Formula  Space group  Functional  Result
C15 NbCo2  Fd-3m, no. 227  revPBE+D3  spin magnetic moment μS on the niobium atom 0.00 μB; spin magnetic moment μS on the cobalt atom 0.00 μB
cubic Laves phase NbCr2  -  revPBE  spin magnetic moment μS on the niobium atom 0.00 μB; spin magnetic moment μS on the chromium atom 0.00 μB
cubic GaNb4S8  F-43m, no. 216  PBE0  spin magnetic moment μS on the niobium atom 0.00 μB
A15 Nb3Al  Pm-3n, no. 223  rVV10  spin magnetic moment μS on the niobium atom 0.00 μB
hexagonal NbMn2  P6_3/mmc, no. 194  vdW-DF-cx  spin magnetic moment μS on the niobium atom 0.01 μB; spin magnetic moment μS on the manganese atom 0.57 μB
C14 Laves phase NbFe2  P6_3/mmc, no. 194  r²SCAN+rVV10  spin magnetic moment μS on the niobium atom 0.28 μB; spin magnetic moment μS on the iron atom 2.58 μB
A15 Nb3Au  -  RPBE  spin magnetic moment μS on the niobium atom 0.00 μB
hexagonal NbCo3  P6_3mc, no. 186  RPBE  spin magnetic moment μS on the niobium atom 0.36 μB; spin magnetic moment μS on the cobalt atom 1.53 μB
half-Heusler NbFeSb  -  r²SCAN+rVV10  spin magnetic moment μS on the niobium atom 0.00 μB; spin magnetic moment μS on the iron atom 0.00 μB